[DFT-r2SCAN] SiO2 (space group P1), N substituting for O (site 3 of 8), 1 in 16: net magnetic moment of the simulation cell (spin only) = 1 μB, maximum atom-resolved spin moment = 0.545 μB
[DFT-PBEsol] 4H-ZnS (space group P63mc), In substituting for Zn (site 2 of 2), 6.25% In (remark: doubtful: the moment doesn't fit the electron count, so bands are partly filled on this k-mesh): net magnetic moment of the simulation cell (spin only) = 0.666 μB, maximum atom-resolved spin moment = 0.114 μB
[DFT-PBEsol] SnS2, As substituting for S in a sheet, 1 in 24: net magnetic moment of the simulation cell (spin only) = 1 μB, maximum atom-resolved spin moment = 0.198 μB
[DFT-PBEsol] HfTiO4 (space group P2_12_12), Ga substituting for Ti, 1 in 4: net magnetic moment of the simulation cell (spin only) = 0.993 μB, maximum atom-resolved spin moment = 0.126 μB
[DFT-PBEsol] Y2InN3 (space group I4/mmm), Cd substituting for In, 1 in 5 (remark: doubtful: the moment doesn't fit the electron count, so bands are partly filled on this k-mesh): net magnetic moment of the simulation cell (spin only) = 0.555 μB, maximum atom-resolved spin moment = 0.045 μB
[DFT-PBEsol] HfTi3O8 (space group C222), neutral vacant O site (site 1 of 3), 36-atom cell (remark: doubtful: the moment doesn't fit the electron count, so bands are partly filled on this k-mesh): net magnetic moment of the simulation cell (spin only) = 0.505 μB, maximum atom-resolved spin moment = 0.102 μB
[DFT (LDA)] MgGeN2 (space group P3m1), neutral vacant Mg site, under -2.25% of biaxial strain in the (0001) plane (on the ordered crystal's own axes), 36-atom cell: net magnetic moment of the simulation cell (spin only) = 2 μB, maximum atom-resolved spin moment = 0.541 μB
[DFT-PBEsol] K2MoO4 (space group Fd-3m), neutral vacant Mo site, 28-atom cell: net magnetic moment of the simulation cell (spin only) = 6.001 μB, maximum atom-resolved spin moment = 1.213 μB
[DFT-PBEsol] macedonite (PbTiO3), Bi substituting for Pb, 1 in 6 (remark: doubtful): net magnetic moment of the simulation cell (spin only) = 0.332 μB, maximum atom-resolved spin moment = 0.061 μB
[DFT-r2SCAN] Rb2ZnNiCl6 (space group P-3), Ba substituting for Rb, 1 in 6: net magnetic moment of the simulation cell (spin only) = 4.999 μB, maximum atom-resolved spin moment = 1.398 μB
[DFT-HSE06] AgBiMo2O8 (space group I-4), Pb substituting for Ag, 1 in 4 (remark: doubtful): net magnetic moment of the simulation cell (spin only) = 1 μB
[DFT-HSE06] GaP (space group P3m1), O substituting for P, 1 in 18: net magnetic moment of the simulation cell (spin only) = 1 μB, maximum atom-resolved spin moment = 0.069 μB
[mBJ] beta-CsCl, neutral vacant Cs site, 32-atom cell (remark: doubtful): net magnetic moment of the simulation cell (spin only) = 1 μB
[DFT-PBEsol] monoclinic HfO2 (space group P21/c), Nb substituting for Hf, 25% Nb: net magnetic moment of the simulation cell (spin only) = 1 μB, maximum atom-resolved spin moment = 0.656 μB
[DFT-PBEsol] GaAlO3 (space group R32), neutral F interstitial, 40-atom cell: net magnetic moment of the simulation cell (spin only) = 1 μB, maximum atom-resolved spin moment = 0.236 μB
[DFT-PBE] HT-LiCoO2, Sn substituting for Co, under +2% of biaxial strain in the (0001) plane, 1 in 13: net magnetic moment of the simulation cell (spin only) = 0.982 μB, maximum atom-resolved spin moment = 0.120 μB
[DFT-PBEsol] CuCrS2 (space group R3m), Sn substituting for Cr, 1 in 7: net magnetic moment of the simulation cell (spin only) = 17 μB, maximum atom-resolved spin moment = 2.739 μB
[DFT-PBE] antifluorite K2S, Bi substituting for S, 1 in 8: net magnetic moment of the simulation cell (spin only) = 1 μB, maximum atom-resolved spin moment = 0.453 μB
[LAK] GeSi3O8 (space group C2), Al substituting for Si (site 1 of 2), 1 in 6: net magnetic moment of the simulation cell (spin only) = 1 μB, maximum atom-resolved spin moment = 0.171 μB
[DFT-PBEsol] Ca2SeTe (space group R3m), Br substituting for Se, 25% Br (remark: doubtful): net magnetic moment of the simulation cell (spin only) = 0.489 μB, maximum atom-resolved spin moment = 0.016 μB
[DFT-r2SCAN] SnGe5N8 (space group Pm), neutral N vacancy (site 7 of 8), 28-atom cell (remark: doubtful): net magnetic moment of the simulation cell (spin only) = 0.333 μB, maximum atom-resolved spin moment = 0.023 μB
[DFT-r2SCAN] LiAgTa2O6 (space group R3), Sn substituting for Ta (site 1 of 2), 1 in 8: net magnetic moment of the simulation cell (spin only) = 1 μB, maximum atom-resolved spin moment = 0.157 μB
[r2SCAN+D3(BJ)] Bi3SbSe3Te3 (space group P1), Ti substituting for Bi (site 1 of 3), 1 in 9: net magnetic moment of the simulation cell (spin only) = 1 μB, maximum atom-resolved spin moment = 0.838 μB
[DFT (LDA)] Mo3WS8 (space group Imm2), Bi substituting for Mo (site 2 of 2), 1 in 6 (remark: doubtful): net magnetic moment of the simulation cell (spin only) = 0.001 μB, maximum atom-resolved spin moment = 0.000 μB